Simulation summary

crystal  space group  case  method  remark  formation energy from the elements [eV per atom]
HfS8Sn2Zr  No. 12  -  PET-OMAD-S (machine-learned potential)  -  -0.96
SrMoF6  C2/m  -  r2SCAN meta-GGA  doubtful: it includes the strain energy of another functional's geometry  -3.27
O6RuSnSr2  No. 12  -  DFT (PBEsol)  -  -2.08
Al3NiPt2  No. 69  -  DFT (PBEsol)  -  -0.60
Mg2SSe3Zn2  No. 156  -  DFT-LDA  doubtful: it includes the strain energy of another functional's geometry  -0.97
CdCu2Se4Si  No. 121  -  rSCAN  -  -0.47
S7Sb4Si  No. 164  -  PET-MAD-S 1.6 (machine-learned potential)  doubtful: it includes the strain energy of another functional's geometry  -0.19
AsAuCs5P  No. 166  ordering with R-3m symmetry, 0% of pairs unlike  DFT-LDA  doubtful: it includes the strain energy of another functional's geometry  -0.51
Co4Fe5Pd  No. 123  -  DFT (PBEsol)  -  -0.01
SbAlBr6  C2/m  -  r²SCAN+rVV10  doubtful: it includes the strain energy of another functional's geometry  -1.17
Hf3Rh  No. 223  -  DFT (PBEsol)  -  -0.32
Ba3CaO9Sn2  No. 164  -  MS2  doubtful: it includes the strain energy of another functional's geometry  -2.36
O3Sn2Zn  No. 11  -  LAK  doubtful: it includes the strain energy of another functional's geometry  -1.40
Lu3N5O2Ta2  No. 139  -  MACE-MPA-0 (machine-learned potential)  -  -1.83
Au4Ge  No. 87  -  r2SCAN meta-GGA  -  0.11
Au5Pd  No. 12  -  r2SCAN meta-GGA  -  -0.06
MoNbReSe8W  No. 25  -  DFT-LDA  -  -0.61
Mn2Mo3Pt2Ni3  P4/mmm  -  DFT (PBEsol)  -  -0.09
O9Pb2SnZr3  No. 123  -  r2SCAN meta-GGA  -  -2.65
Cd3Pt  No. 139  -  OFR2  -  -0.22
Mg4SSe3  No. 156  -  PET-OMat-S (machine-learned potential)  -  -1.29
Au3CuGe8Hf4  No. 121  -  DFT (PBEsol)  -  -0.43
As2Na4Zn  No. 166  -  DFT (PBEsol)  -  -0.38
Ag2C2MgO6  No. 148  -  DFT (PBEsol)  -  -1.36
CoPt4  No. 139  ferromagnetic configuration  DFT (PBEsol)  -  -0.05
CuRuSrZn  No. 160  -  RPA@PBEsol  doubtful: it includes the strain energy of another functional's geometry  0.08
Al2C2TaZr3  No. 164  -  SevenNet-l3i5 (machine-learned potential)  -  -0.63
AsRh6Sn3Sr  No. 187  -  r²SCAN-L  doubtful: it includes the strain energy of another functional's geometry  -0.51
Al2GaIn3N6  No. 8  -  PBEsol+D3(BJ)  doubtful: it includes the strain energy of another functional's geometry  -0.77
Sn4C3O  Cmmm  -  TPSS  doubtful: it includes the strain energy of another functional's geometry  0.50
Pb3Sn3S4Se2  P3m1  -  r2SCAN meta-GGA  -  -0.55
Cd4PbTe5  No. 160  -  HSE06 hybrid DFT  doubtful: it includes the strain energy of another functional's geometry  -0.51